Calculated properties

r2SCAN+rVV10 run on reconstructed, initially bare β-Si3N4(0001) surface with 4.7 HF/nm² adsorbed, 1.50 nm² cell (remark: a rebuilt layer, which a real surface needn't reach) finished: avg. Bader partial charge, added F on 1 Si = -0.88 e, r(F-Si), average bond length for added F atoms bonded to 1 Si = 1.589 Å
r2SCAN+rVV10 run on initially bare rutile GeO2(110), after adsorbing 8.4 HF per nm², 1.07 nm² cell (remark: sensitive to the slab's thickness) finished: avg. Bader partial charge, added H on 1 O = 0.67 e, r(H-O), average bond length for added H atoms bonded to 1 O = 0.997 Å
r2SCAN+rVV10 run on Ge(100)-(2×1), with one H on each dimer atom, after replacing 6.3 H per nm² by Cl, 1.28 nm² cell finished: avg. Bader partial charge, added Cl on 1 Ge = -0.51 e, r(Cl-Ge), average bond length for added Cl atoms bonded to 1 Ge = 2.150 Å
r2SCAN+rVV10 run on HF-dosed m-WO3(001), initially clean, at an uptake of 1.8 HF nm⁻², 1.08 nm² cell finished: avg. Bader partial charge, added H on 1 O = 0.64 e, r(H-O), average bond length for added H atoms bonded to 1 O = 0.977 Å